First-principles data

monoclinic Y<sub>3</sub>Sc<sub>5</sub>N<sub>8</sub> (P2/m, no. 10), neutral scandium-on-yttrium antisite defect (site 3 of 3), vs. pure elements, 32 atoms/cell / PET-OMat-S (machine-learned potential) / formation energy: -0.4 eV
Y2Pt3AlSi4 (P-4m2), neutral N interstitial, 30-atom cell, from the pure elements / HSE06 (remark: doubtful: it includes the strain energy of another functional's geometry) / formation energy: 0.5 eV
orthorhombic TiMo<sub>3</sub>Te<sub>8</sub> (Pmm2, no. 25), neutral missing tellurium atom (site 2 of 4), vs. pure elements, 24 atoms/cell / LDA (remark: doubtful: it includes the strain energy of another functional's geometry) / formation energy: 3.5 eV
monoclinic HfTiS<sub>2</sub>Se<sub>2</sub> (C2/m, no. 12), neutral missing sulfur atom, vs. pure elements, 36 atoms/cell / optB88-vdW (remark: doubtful: it includes the strain energy of another functional's geometry) / formation energy: 3.1 eV
cubic Ag<sub>3</sub>Te (Pm-3m, no. 221), neutral missing tellurium atom, supercell of 32 atoms, under silver-rich conditions / rev-vdW-DF2 (remark: doubtful: it includes the strain energy of another functional's geometry) / formation energy: 1.2 eV
Y3CuAl3 (P-1), neutral Cu vacancy, 28-atom cell, from the pure elements / PBEsol / formation energy: 1.8 eV
SrMgCu2Si2 (P-3m1), neutral H interstitial, 24-atom cell, from the pure elements / LDA (remark: doubtful: it includes the strain energy of another functional's geometry) / formation energy: -0.5 eV
tetragonal MnIr<sub>2</sub>Co (P4/mmm, no. 123), neutral missing manganese atom, vs. pure elements, 32 atoms/cell / r²SCAN+rVV10 / formation energy: 3.1 eV